With PBEsol, we obtain for the (41-54) twin in hcp Ru (remark: not checked against measurements) a work of separation of 4.91 J/m².